crystal, symmetry, functional, result
monoclinic Ni(VO)2(PO4)2, "P21/c, No. 14", r2SCAN+U, density 3.75 g/cm³; energy above competing phases -33 meV/atom
orthorhombic rubidium zinc hafnium sulfide (Rb2Zn2HfS5), "Cmcm, No. 63", DFT (r2SCAN), density 4.28 g/cm³; energy above competing phases 20 meV/atom; cohesive energy 3.97 eV/atom
triclinic KV2Mo2O8(AsO4), "P1, No. 1", r2SCAN+rVV10, density 3.77 g/cm³; energy above competing phases 68 meV/atom; cohesive energy 5.51 eV/atom
orthorhombic YScZr4V6N6, "Pmm2, No. 25", DFT (r2SCAN), density 6.25 g/cm³; energy above competing phases 38 meV/atom; cohesive energy 6.19 eV/atom; states at Fermi level 0.42 per eV per atom
rhombohedral barium zinc tungsten oxide (Ba2ZnWO6), "R-3m, No. 166", r2SCAN+rVV10, density 7.47 g/cm³; energy above competing phases 35 meV/atom; cohesive energy 5.88 eV/atom
NiRhSb2, Pnnm, DFT (r2SCAN), density 9.21 g/cm³; energy above competing phases 0 meV/atom; cohesive energy 4.16 eV/atom; states at Fermi level 0.54 per eV per atom
tetragonal barium ruthenium boride (BaRu2B2), "I4/mmm, No. 139", DFT (r2SCAN), density 6.63 g/cm³; energy above competing phases -43 meV/atom; cohesive energy 5.77 eV/atom; states at Fermi level 0.48 per eV per atom
monoclinic lanthanum yttrium oxide (La4Y2O9), "C2/m, No. 12", DFT (r2SCAN), density 6.10 g/cm³; energy above competing phases 19 meV/atom; cohesive energy 7.02 eV/atom
orthorhombic intermetallic MoNiPd, "Pmmn, No. 59", DFT (r2SCAN), density 10.71 g/cm³; energy above competing phases 32 meV/atom; cohesive energy 4.83 eV/atom; states at Fermi level 0.63 per eV per atom
orthorhombic ZnV2O4(OH)2, "Pnma, No. 62", DFT (r2SCAN), density 4.28 g/cm³; energy above competing phases 21 meV/atom; cohesive energy 4.97 eV/atom
orthorhombic RuSiAsP, "Pmc21, No. 26", DFT (r2SCAN), density 5.95 g/cm³; cohesive energy 4.64 eV/atom; states at Fermi level 0.123 per eV per atom
CaPdTe, F-43m, r2SCAN+rVV10, density 6.31 g/cm³; energy above competing phases 96 meV/atom; cohesive energy 4.24 eV/atom
monoclinic Co3GeSi2, "P21, No. 4", DFT (r2SCAN), density 7.68 g/cm³; energy above competing phases 43 meV/atom; cohesive energy 4.88 eV/atom; states at Fermi level 0.18 per eV per atom
monoclinic NaCu5As2S8, "Pm, No. 6", DFT (r2SCAN), density 4.05 g/cm³; energy above competing phases 45 meV/atom; cohesive energy 3.48 eV/atom
triclinic KCu3Ni3Sc(P2O7)4, "P1, No. 1", r2SCAN+U, density 3.84 g/cm³; energy above competing phases 47 meV/atom
Hf3AgB4Bi2, P-6m2, DFT-PBEsol, density 11.62 g/cm³; energy above competing phases 119 meV/atom; states at Fermi level 0.32 per eV per atom
tetragonal sodium beryllium oxide (Na2Be5O6), "P-4m2, No. 115", DFT (r2SCAN), density 2.81 g/cm³; energy above competing phases 181 meV/atom; cohesive energy 5.39 eV/atom
tetragonal Y4ON3, "I4/mmm, No. 139", DFT (r2SCAN), density 5.96 g/cm³; cohesive energy 6.52 eV/atom; states at Fermi level 0.156 per eV per atom
tetragonal rhodium palladium zinc telluride (Rh4Pd4Zn6Te), "P4mm, No. 99", DFT (r2SCAN), density 10.21 g/cm³; energy above competing phases 53 meV/atom; cohesive energy 3.75 eV/atom; states at Fermi level 0.26 per eV per atom
trigonal nickel gallium silicide (Ni2Ga2Si), "P-3m1, No. 164", DFT (r2SCAN), density 7.28 g/cm³; energy above competing phases 23 meV/atom; cohesive energy 4.32 eV/atom; states at Fermi level 0.24 per eV per atom
rhombohedral NiTi(PO4)2, "R3, No. 146", r2SCAN+U, density 3.44 g/cm³; energy above competing phases 23 meV/atom
ScZr6N8, Fm-3m, DFT (r2SCAN), density 6.25 g/cm³; energy above competing phases 28 meV/atom; cohesive energy 6.99 eV/atom; states at Fermi level 0.16 per eV per atom
hexagonal calcium tungsten nitride (CaW3N6), "P63/mcm, No. 193", DFT (r2SCAN), density 8.43 g/cm³; energy above competing phases 303 meV/atom; cohesive energy 5.90 eV/atom; states at Fermi level 0.66 per eV per atom
triclinic Ag7MnTiV7O8F32, "P1, No. 1", HSEsol, density 4.41 g/cm³; energy above competing phases 25 meV/atom
monoclinic Ag2Hg2SiSeS4, "C2, No. 5", DFT (r2SCAN), density 5.95 g/cm³; energy above competing phases 32 meV/atom; cohesive energy 2.92 eV/atom
rhombohedral BiSiAsO5, "R3, No. 146", DFT (r2SCAN), density 3.65 g/cm³; energy above competing phases 171 meV/atom; cohesive energy 4.80 eV/atom
tetragonal cadmium beryllium sulfide (CdBe3S4), "I-42m, No. 121", r2SCAN+rVV10, density 3.35 g/cm³; energy above competing phases 65 meV/atom; cohesive energy 4.22 eV/atom
monoclinic Nd8O9Se3, "P21/m, No. 11", DFT (r2SCAN), density 6.59 g/cm³; energy above competing phases 43 meV/atom
hexagonal intermetallic ZrNi5, "P6/mmm, No. 191", DFT (r2SCAN), density 8.52 g/cm³; energy above competing phases 30 meV/atom; cohesive energy 5.10 eV/atom; states at Fermi level 0.80 per eV per atom
orthorhombic intermetallic Ho3Ga8, "Immm, No. 71", r2SCANh, density 8.16 g/cm³; energy above competing phases 23 meV/atom
YBiS3, Pnma, r2SCAN+rVV10, density 5.24 g/cm³; energy above competing phases 36 meV/atom; cohesive energy 4.63 eV/atom
Y16MnGa15O48, Pm, r2SCANh, density 5.59 g/cm³; energy above competing phases 40 meV/atom